Task: estimate the PBEsol result for Cs2PbSnCl6 [No. 83].
Answer: ΔH_f -1.53 eV per atom

Q: What does PET-OMAD-S (machine-learned potential) give for Li13Al5 [No. 164]?
A: The ΔH_f is -0.12 eV per atom.

Q: What does MACE-MPA-0 (machine-learned potential) give for TaW4C5 [No. 187]?
A: The ΔH_f is -0.15 eV per atom.

Q: What does PBE give for Zn3Sc2O6 [R3m] (remark: doubtful: it includes the strain energy of another functional's geometry)?
A: The ΔH_f is -2.41 eV per atom.

Task: estimate the PET-OMat-S (machine-learned potential) result for TaReS4 [P-6m2] (remark: doubtful: it includes the strain energy of another functional's geometry).
Answer: ΔH_f -0.66 eV per atom

Task: estimate the PBE+D3 result for CaMgPBr [No. 160] (remark: doubtful: it includes the strain energy of another functional's geometry).
Answer: ΔH_f -1.43 eV per atom

Q: What does r2SCAN give for Pb2Zn2SSe3 [No. 6]?
A: The ΔH_f is -0.68 eV per atom.

Task: estimate the SevenNet-0 (machine-learned potential) result for WS3 [P6/mmm].
Answer: ΔH_f -0.01 eV per atom